Relaxed structures from a DFT study of As on O's site at the threading edge (a-type) dislocation in ZnO (P63mc)

They can include metastable forms and reference structures, such as a clean host or a free molecule. Learned potentials proposed many of the starting structures, and made any amorphous part.

The defect in the dipole's cell (AsO339Zn340, charge +1, net moment 2 μB), relaxed in r2SCAN:
680
Lattice="27.3351 0 0 1.646 28.0585 -0.0001 0 0 10.4225" pbc="T T T"
Zn 19.591 0.205 0.001
Zn 22.958 0.196 0.001
Zn 2.923 20.447 -0.001
Zn 17.556 23.056 0.01
Zn 28.288 23.082 0.011
Zn 22.914 25.48 0.008
Zn 19.459 25.649 0.01
Zn 26.38 25.649 0.01
Zn 2.488 25.825 0.002
Zn 16.043 25.831 0.001
Zn 21.493 19.843 0.144
Zn 24.311 19.852 0.148
Zn 20.796 22.88 0.151
Zn 25.026 22.896 0.151
O 15.042 8.7 1.948
O 3.399 8.799 1.946
O 12.021 8.919 1.934
O 6.261 9.186 1.933
O 9.189 9.287 1.914
O 16.757 11.53 1.949
O 1.675 11.609 1.947
O 13.751 11.748 1.94
O 4.626 11.924 1.936
O 10.8 12.026 1.928
O 7.69 12.112 1.935
O 15.352 14.587 1.947
O 3.069 14.703 1.945
O 12.354 14.809 1.941
O 6.128 14.895 1.945
O 9.261 14.928 1.943
O 22.893 16.932 1.924
O 19.588 0.179 1.992
O 22.962 0.168 1.991
O 16.187 0.311 1.986
O 26.38 0.28 1.985
O 2.502 0.468 1.98
O 12.755 0.514 1.981
O 5.943 0.648 1.982
O 9.339 0.666 1.983
O 17.917 2.946 1.975
O 21.282 2.886 1.977
O 24.653 2.911 1.975
O 0.734 3.029 1.974
O 14.517 3.094 1.973
O 4.189 3.232 1.977
O 11.079 3.313 1.978
O 7.645 3.458 1.991
O 22.958 5.628 1.966
O 19.634 5.654 1.965
O 26.3 5.681 1.965
O 2.353 5.825 1.964
O 16.3 5.752 1.963
O 12.919 5.928 1.961
O 5.807 6.109 1.975
O 9.453 6.24 1.979
O 21.327 8.447 1.957
O 18.158 8.534 1.954
O 24.512 8.459 1.956
O 27.668 8.578 1.953
O 19.805 11.344 1.952
O 22.9 11.284 1.953
O 25.987 11.376 1.951
O 21.364 14.148 1.951
O 24.422 14.166 1.951
O 18.352 14.359 1.951
O 27.422 14.418 1.95
O 19.932 17.17 1.952
O 25.849 17.211 1.953
O 16.947 17.425 1.957
O 1.497 17.5 1.958
O 13.923 17.613 1.952
O 4.559 17.683 1.954
O 10.83 17.733 1.951
O 7.69 17.759 1.953
O 21.556 20.031 2.044
O 24.225 20.046 2.047
O 18.649 20.247 1.951
O 27.145 20.285 1.951
O 2.9 20.449 1.963
O 15.59 20.402 1.962
O 6.069 20.538 1.959
O 12.455 20.509 1.959
O 9.268 20.558 1.959
O 17.637 23.018 1.995
O 28.21 23.04 1.994
O 4.267 23.207 1.977
O 14.27 23.19 1.977
O 7.613 23.284 1.971
O 10.941 23.278 1.971
O 22.915 25.48 2.001
O 19.501 25.586 2
O 26.341 25.584 1.999
O 2.466 25.782 1.988
O 16.066 25.793 1.989
O 5.897 25.948 1.98
O 9.285 26.006 1.978
O 12.662 25.954 1.98
O 21.082 22.786 2.105
O 24.748 22.8 2.101
Zn 19.584 2.071 2.598
Zn 22.973 2.06 2.598
Zn 16.181 2.202 2.595
Zn 26.388 2.169 2.596
Zn 2.507 2.355 2.594
Zn 12.749 2.405 2.593
Zn 5.965 2.543 2.594
Zn 9.332 2.561 2.594
Zn 17.943 4.825 2.59
Zn 21.289 4.764 2.593
Zn 24.64 4.789 2.592
Zn 0.689 4.906 2.59
Zn 14.571 4.972 2.586
Zn 4.131 5.105 2.591
Zn 11.133 5.191 2.591
Zn 7.645 5.362 2.594
Zn 19.716 7.519 2.593
Zn 22.923 7.494 2.594
Zn 26.126 7.541 2.593
Zn 16.545 7.607 2.589
Zn 1.943 7.657 2.59
Zn 13.446 7.742 2.583
Zn 4.984 7.841 2.588
Zn 10.456 7.933 2.581
Zn 21.333 10.299 2.596
Zn 24.474 10.311 2.596
Zn 18.217 10.386 2.592
Zn 27.581 10.428 2.591
Zn 3.272 10.649 2.582
Zn 15.17 10.553 2.584
Zn 12.167 10.765 2.572
Zn 6.217 11.02 2.594
Zn 9.225 11.107 2.586
Zn 22.9 13.123 2.598
Zn 19.785 13.184 2.595
Zn 26.01 13.216 2.594
Zn 16.763 13.381 2.586
Zn 1.689 13.458 2.584
Zn 13.765 13.6 2.578
Zn 4.667 13.765 2.588
Zn 7.707 13.945 2.593
Zn 10.77 13.861 2.585
Zn 21.334 15.968 2.606
Zn 24.465 15.987 2.606
Zn 18.337 16.201 2.594
Zn 27.456 16.259 2.594
Zn 15.356 16.439 2.586
Zn 3.101 16.549 2.591
Zn 6.152 16.739 2.594
Zn 12.334 16.654 2.588
Zn 9.253 16.773 2.593
Zn 22.896 18.711 2.598
Zn 19.984 18.997 2.613
Zn 25.814 19.038 2.619
Zn 17.052 19.279 2.595
Zn 1.421 19.353 2.597
Zn 4.515 19.536 2.594
Zn 13.984 19.466 2.591
Zn 7.675 19.614 2.592
Zn 10.846 19.587 2.591
Zn 22.904 21.638 2.599
Zn 19.27 22.013 2.607
Zn 26.564 22.06 2.608
Zn 15.902 22.245 2.591
Zn 2.619 22.295 2.593
Zn 5.961 22.398 2.591
Zn 9.275 22.42 2.591
Zn 12.581 22.367 2.59
Zn 21.187 24.7 2.616
Zn 24.647 24.71 2.616
Zn 17.726 24.895 2.607
Zn 28.124 24.915 2.607
Zn 4.225 25.081 2.598
Zn 10.96 25.149 2.596
Zn 14.32 25.063 2.598
Zn 7.606 25.156 2.596
Zn 22.918 27.384 2.607
Zn 19.499 27.484 2.607
Zn 26.345 27.481 2.607
Zn 2.466 27.669 2.6
Zn 16.066 27.682 2.599
Zn 5.911 27.833 2.595
Zn 12.657 27.84 2.596
Zn 9.292 27.887 2.597
Zn 7.76 8.353 2.757
O 13.459 7.737 4.545
O 4.987 7.842 4.545
O 10.483 7.926 4.532
O 3.283 10.646 4.547
O 12.165 10.765 4.538
O 6.244 10.963 4.543
O 9.212 11.064 4.532
O 13.756 13.593 4.547
O 4.685 13.742 4.548
O 10.757 13.843 4.543
O 7.71 13.921 4.546
O 22.902 18.706 4.527
O 19.587 2.08 4.586
O 22.972 2.072 4.586
O 16.185 2.213 4.583
O 26.385 2.187 4.583
O 2.503 2.373 4.582
O 12.75 2.417 4.583
O 5.957 2.543 4.587
O 9.335 2.558 4.587
O 17.948 4.836 4.572
O 21.29 4.776 4.574
O 24.638 4.804 4.573
O 0.685 4.924 4.572
O 14.576 4.983 4.57
O 4.128 5.121 4.577
O 11.127 5.205 4.578
O 7.631 5.321 4.593
O 19.72 7.524 4.56
O 22.922 7.502 4.562
O 26.124 7.549 4.559
O 16.554 7.608 4.555
O 1.942 7.662 4.552
O 7.788 8.045 4.598
O 21.333 10.302 4.559
O 24.477 10.313 4.559
O 18.216 10.383 4.556
O 27.587 10.426 4.555
O 15.168 10.545 4.55
O 22.902 13.123 4.558
O 19.782 13.182 4.556
O 26.019 13.214 4.556
O 16.756 13.373 4.553
O 1.701 13.452 4.552
O 21.339 15.968 4.56
O 24.466 15.986 4.559
O 18.339 16.195 4.558
O 27.457 16.257 4.559
O 15.355 16.431 4.557
O 3.107 16.538 4.557
O 12.328 16.644 4.554
O 6.155 16.727 4.556
O 9.25 16.762 4.554
O 19.994 18.989 4.561
O 25.8 19.038 4.567
O 1.409 19.345 4.569
O 17.067 19.272 4.568
O 4.509 19.528 4.566
O 13.99 19.457 4.565
O 7.672 19.609 4.564
O 10.847 19.581 4.563
O 19.288 22.017 4.611
O 26.55 22.066 4.609
O 15.914 22.244 4.587
O 2.607 22.297 4.588
O 5.955 22.402 4.577
O 9.274 22.424 4.575
O 12.586 22.369 4.577
O 21.19 24.687 4.618
O 24.645 24.703 4.617
O 17.74 24.9 4.602
O 28.111 24.925 4.601
O 4.216 25.093 4.587
O 14.329 25.07 4.588
O 7.603 25.167 4.582
O 10.962 25.158 4.582
O 22.918 27.382 4.606
O 19.505 27.488 4.601
O 26.34 27.489 4.6
O 2.46 27.686 4.59
O 16.072 27.692 4.59
O 5.905 27.845 4.586
O 12.661 27.847 4.586
O 9.291 27.896 4.585
O 22.922 21.672 4.704
Zn 5.839 6.127 5.149
Zn 9.389 6.301 5.132
Zn 19.588 0.207 5.212
Zn 22.961 0.199 5.212
Zn 16.182 0.338 5.205
Zn 26.384 0.311 5.206
Zn 2.505 0.495 5.201
Zn 12.751 0.538 5.2
Zn 5.944 0.66 5.199
Zn 9.34 0.677 5.199
Zn 21.281 2.909 5.201
Zn 24.654 2.936 5.199
Zn 17.914 2.968 5.197
Zn 0.737 3.055 5.194
Zn 14.512 3.116 5.191
Zn 4.194 3.254 5.19
Zn 11.072 3.339 5.186
Zn 7.647 3.442 5.191
Zn 22.958 5.638 5.191
Zn 19.631 5.662 5.189
Zn 26.305 5.691 5.185
Zn 2.368 5.834 5.171
Zn 16.291 5.758 5.178
Zn 12.894 5.935 5.158
Zn 21.326 8.442 5.195
Zn 18.158 8.525 5.191
Zn 24.512 8.454 5.194
Zn 27.67 8.568 5.191
Zn 15.047 8.686 5.185
Zn 3.399 8.791 5.186
Zn 12.041 8.914 5.178
Zn 6.295 9.137 5.202
Zn 9.2 9.253 5.185
Zn 19.798 11.33 5.2
Zn 22.901 11.27 5.203
Zn 25.997 11.361 5.2
Zn 16.748 11.515 5.19
Zn 1.687 11.595 5.19
Zn 13.748 11.736 5.183
Zn 4.648 11.898 5.187
Zn 10.793 12.007 5.182
Zn 7.696 12.093 5.193
Zn 21.358 14.123 5.207
Zn 24.433 14.14 5.207
Zn 18.334 14.339 5.196
Zn 27.444 14.399 5.195
Zn 15.335 14.571 5.189
Zn 3.092 14.684 5.192
Zn 12.34 14.793 5.19
Zn 6.14 14.882 5.195
Zn 9.259 14.917 5.194
Zn 22.897 16.906 5.236
Zn 19.915 17.14 5.214
Zn 25.868 17.185 5.215
Zn 16.93 17.41 5.198
Zn 1.518 17.485 5.2
Zn 13.91 17.599 5.199
Zn 4.572 17.673 5.202
Zn 10.825 17.726 5.199
Zn 7.693 17.753 5.2
Zn 21.547 19.909 5.204
Zn 24.232 19.958 5.184
Zn 18.633 20.23 5.239
Zn 27.166 20.275 5.241
Zn 2.908 20.447 5.209
Zn 15.582 20.396 5.207
Zn 6.071 20.539 5.205
Zn 12.452 20.507 5.204
Zn 9.268 20.559 5.203
Zn 21.04 22.814 5.164
Zn 24.786 22.832 5.168
Zn 17.627 23.034 5.22
Zn 28.219 23.061 5.221
Zn 4.268 23.223 5.208
Zn 14.269 23.2 5.207
Zn 7.613 23.296 5.203
Zn 10.941 23.287 5.202
Zn 22.914 25.506 5.246
Zn 19.496 25.613 5.228
Zn 26.345 25.614 5.228
Zn 2.469 25.809 5.21
Zn 16.063 25.815 5.21
Zn 5.898 25.967 5.204
Zn 9.285 26.02 5.202
Zn 12.661 25.97 5.204
O 12.021 8.919 7.145
O 6.261 9.186 7.144
O 9.189 9.287 7.125
O 4.626 11.924 7.147
O 10.8 12.026 7.139
O 7.69 12.112 7.146
O 21.559 20.045 7.118
O 24.22 20.059 7.111
O 21.118 22.788 7.144
O 24.709 22.801 7.145
O 19.591 0.177 7.203
O 22.959 0.167 7.202
O 16.19 0.308 7.196
O 26.378 0.277 7.196
O 2.501 0.467 7.191
O 12.757 0.513 7.192
O 5.943 0.647 7.193
O 9.339 0.665 7.194
O 17.918 2.946 7.187
O 21.282 2.886 7.188
O 24.652 2.91 7.187
O 0.733 3.028 7.185
O 14.518 3.093 7.184
O 4.189 3.231 7.188
O 11.08 3.313 7.189
O 7.645 3.458 7.202
O 22.958 5.628 7.177
O 19.634 5.654 7.177
O 26.3 5.681 7.176
O 2.353 5.825 7.176
O 16.301 5.752 7.174
O 12.92 5.927 7.172
O 5.807 6.109 7.186
O 9.453 6.24 7.19
O 21.327 8.448 7.168
O 18.158 8.534 7.166
O 24.512 8.46 7.168
O 27.667 8.579 7.164
O 15.042 8.7 7.16
O 3.399 8.8 7.156
O 19.806 11.347 7.164
O 22.9 11.287 7.166
O 25.986 11.379 7.163
O 16.757 11.532 7.16
O 1.675 11.61 7.157
O 13.751 11.748 7.152
O 21.366 14.154 7.163
O 24.419 14.172 7.163
O 18.353 14.364 7.162
O 27.421 14.422 7.161
O 15.352 14.588 7.158
O 3.069 14.704 7.157
O 12.354 14.809 7.152
O 6.128 14.895 7.156
O 9.261 14.928 7.154
O 22.893 16.973 7.179
O 19.931 17.185 7.172
O 25.849 17.224 7.173
O 16.945 17.428 7.165
O 1.499 17.502 7.165
O 13.922 17.613 7.163
O 4.56 17.684 7.165
O 10.83 17.733 7.162
O 7.69 17.759 7.163
O 18.657 20.255 7.195
O 27.138 20.294 7.196
O 2.895 20.447 7.172
O 15.595 20.4 7.171
O 6.067 20.537 7.17
O 12.456 20.508 7.17
O 9.268 20.557 7.169
Zn 22.905 21.682 7.24
O 17.653 23.017 7.2
O 28.192 23.038 7.199
O 4.26 23.205 7.186
O 14.277 23.187 7.186
O 7.612 23.283 7.181
O 10.942 23.277 7.181
O 22.914 25.467 7.242
O 19.51 25.575 7.219
O 26.331 25.573 7.219
O 2.464 25.78 7.196
O 16.069 25.791 7.197
O 5.895 25.946 7.19
O 9.284 26.004 7.189
O 12.663 25.953 7.191
Zn 19.585 2.068 7.809
Zn 22.972 2.058 7.81
Zn 16.182 2.199 7.805
Zn 26.388 2.166 7.806
Zn 2.506 2.354 7.804
Zn 12.749 2.405 7.803
Zn 5.964 2.542 7.804
Zn 9.332 2.561 7.804
Zn 17.944 4.825 7.802
Zn 21.289 4.764 7.804
Zn 24.64 4.789 7.804
Zn 0.689 4.905 7.801
Zn 14.571 4.971 7.797
Zn 4.131 5.104 7.802
Zn 11.133 5.191 7.802
Zn 7.645 5.361 7.805
Zn 19.716 7.519 7.804
Zn 22.923 7.494 7.805
Zn 26.126 7.542 7.804
Zn 16.545 7.608 7.8
Zn 1.943 7.657 7.801
Zn 13.446 7.742 7.794
Zn 4.984 7.841 7.799
Zn 10.456 7.933 7.792
Zn 21.333 10.3 7.807
Zn 24.474 10.312 7.807
Zn 18.217 10.388 7.803
Zn 27.58 10.43 7.802
Zn 3.272 10.65 7.792
Zn 15.171 10.554 7.795
Zn 12.167 10.765 7.783
Zn 6.216 11.02 7.805
Zn 9.225 11.107 7.797
Zn 22.899 13.125 7.809
Zn 19.787 13.188 7.805
Zn 26.009 13.22 7.803
Zn 16.765 13.383 7.796
Zn 1.687 13.46 7.794
Zn 13.766 13.601 7.789
Zn 4.667 13.765 7.799
Zn 7.707 13.945 7.804
Zn 10.77 13.862 7.796
Zn 21.333 15.977 7.806
Zn 24.465 15.995 7.806
Zn 18.339 16.209 7.801
Zn 27.455 16.267 7.799
Zn 15.357 16.441 7.797
Zn 3.1 16.551 7.802
Zn 6.151 16.74 7.805
Zn 12.334 16.655 7.799
Zn 9.253 16.773 7.804
Zn 22.899 18.786 7.8
Zn 20.035 19.025 7.807
Zn 25.758 19.067 7.804
Zn 17.058 19.278 7.808
Zn 1.415 19.351 7.811
Zn 4.511 19.538 7.804
Zn 13.988 19.467 7.801
Zn 7.674 19.614 7.803
Zn 10.847 19.588 7.802
Zn 19.324 22.039 7.773
Zn 26.509 22.085 7.774
Zn 15.916 22.244 7.792
Zn 2.604 22.294 7.794
Zn 5.957 22.398 7.799
Zn 9.275 22.42 7.8
Zn 12.585 22.368 7.798
Zn 21.183 24.652 7.825
Zn 24.65 24.663 7.824
Zn 17.728 24.892 7.814
Zn 28.122 24.912 7.814
Zn 4.223 25.079 7.806
Zn 10.96 25.148 7.805
Zn 14.323 25.061 7.806
Zn 7.605 25.155 7.805
Zn 22.918 27.376 7.822
Zn 19.503 27.478 7.81
Zn 26.341 27.474 7.811
Zn 2.465 27.667 7.808
Zn 16.067 27.68 7.807
Zn 5.91 27.831 7.805
Zn 12.658 27.838 7.806
Zn 9.292 27.886 7.807
Zn 7.759 8.353 7.969
O 10.484 7.927 9.743
O 12.164 10.765 9.749
O 9.212 11.064 9.743
O 19.589 2.079 9.798
O 22.97 2.07 9.798
O 16.183 2.222 9.793
O 26.387 2.195 9.793
O 2.504 2.379 9.793
O 12.749 2.422 9.794
O 5.958 2.546 9.798
O 9.334 2.561 9.798
O 17.949 4.836 9.783
O 21.29 4.777 9.784
O 24.637 4.805 9.784
O 0.685 4.927 9.783
O 14.575 4.986 9.781
O 4.128 5.123 9.788
O 11.127 5.207 9.789
O 7.631 5.322 9.804
O 19.72 7.525 9.771
O 22.922 7.503 9.773
O 26.123 7.549 9.77
O 16.554 7.608 9.766
O 1.943 7.663 9.763
O 13.459 7.738 9.756
O 4.988 7.843 9.756
O 7.788 8.045 9.809
O 21.334 10.303 9.77
O 24.476 10.315 9.77
O 18.216 10.384 9.766
O 27.587 10.425 9.765
O 15.167 10.543 9.761
O 3.284 10.644 9.758
O 6.244 10.962 9.754
O 22.901 13.128 9.77
O 19.782 13.184 9.767
O 26.019 13.214 9.766
O 1.706 13.446 9.761
O 16.753 13.369 9.763
O 13.754 13.591 9.758
O 4.688 13.739 9.759
O 10.757 13.842 9.754
O 7.711 13.92 9.757
O 21.33 15.971 9.763
O 24.475 15.988 9.763
O 18.324 16.188 9.766
O 27.478 16.243 9.766
O 15.348 16.428 9.768
O 3.115 16.534 9.768
O 12.325 16.642 9.765
O 6.16 16.725 9.767
O 9.25 16.76 9.765
O 22.906 18.741 9.765
O 19.993 18.985 9.772
O 25.82 19.02 9.771
O 1.432 19.337 9.781
O 17.05 19.264 9.78
O 4.519 19.526 9.776
O 13.982 19.455 9.775
O 7.676 19.607 9.774
O 10.845 19.58 9.774
As 22.913 21.824 9.803
O 19.183 22.058 9.799
O 26.651 22.103 9.798
O 15.875 22.242 9.79
O 2.645 22.294 9.79
O 5.967 22.401 9.786
O 9.274 22.423 9.784
O 12.574 22.368 9.785
O 21.138 24.687 9.844
O 24.695 24.702 9.843
O 17.714 24.918 9.811
O 28.137 24.943 9.81
O 4.225 25.098 9.797
O 14.32 25.075 9.797
O 7.605 25.169 9.792
O 10.959 25.16 9.792
O 22.918 27.369 9.82
O 19.499 27.511 9.806
O 26.346 27.511 9.805
O 2.466 27.697 9.799
O 16.066 27.704 9.8
O 5.907 27.849 9.796
O 9.291 27.898 9.796
O 12.659 27.851 9.796
Zn 9.388 6.303 10.343
Zn 16.174 0.35 10.417
Zn 26.391 0.323 10.417
Zn 2.51 0.502 10.412
Zn 12.746 0.544 10.412
Zn 5.945 0.663 10.41
Zn 9.338 0.68 10.41
Zn 21.281 2.911 10.413
Zn 24.652 2.936 10.409
Zn 17.916 2.968 10.407
Zn 0.738 3.059 10.405
Zn 14.51 3.12 10.402
Zn 4.195 3.257 10.401
Zn 11.07 3.342 10.398
Zn 7.647 3.444 10.402
Zn 22.958 5.64 10.402
Zn 19.631 5.664 10.401
Zn 26.304 5.691 10.396
Zn 2.368 5.835 10.382
Zn 16.291 5.758 10.389
Zn 12.893 5.936 10.369
Zn 5.839 6.128 10.36
Zn 21.326 8.444 10.406
Zn 18.158 8.526 10.402
Zn 24.512 8.455 10.406
Zn 27.669 8.567 10.402
Zn 15.047 8.685 10.396
Zn 3.4 8.79 10.398
Zn 12.041 8.914 10.389
Zn 6.295 9.136 10.413
Zn 9.2 9.253 10.396
Zn 19.798 11.331 10.41
Zn 22.901 11.273 10.414
Zn 25.997 11.361 10.41
Zn 16.747 11.512 10.402
Zn 1.689 11.591 10.402
Zn 13.748 11.734 10.395
Zn 4.649 11.896 10.398
Zn 10.793 12.006 10.393
Zn 7.696 12.092 10.405
Zn 21.355 14.125 10.42
Zn 24.436 14.141 10.42
Zn 18.33 14.334 10.408
Zn 27.45 14.389 10.408
Zn 15.333 14.568 10.4
Zn 3.095 14.681 10.402
Zn 12.34 14.792 10.401
Zn 6.141 14.88 10.406
Zn 9.259 14.916 10.405
Zn 22.896 16.892 10.408
Zn 19.895 17.129 10.417
Zn 25.895 17.163 10.418
Zn 16.921 17.406 10.413
Zn 1.529 17.481 10.415
Zn 13.906 17.598 10.41
Zn 4.577 17.672 10.413
Zn 10.824 17.725 10.411
Zn 7.695 17.753 10.412
Zn 18.611 20.245 10.411
Zn 27.192 20.289 10.412
Zn 15.571 20.395 10.42
Zn 6.077 20.54 10.416
Zn 12.447 20.508 10.415
Zn 9.268 20.56 10.414
Zn 4.289 23.228 10.419
Zn 14.248 23.206 10.418
Zn 7.618 23.299 10.415
Zn 10.936 23.29 10.414
Zn 5.905 25.972 10.415
Zn 9.285 26.023 10.414
Zn 12.655 25.975 10.415
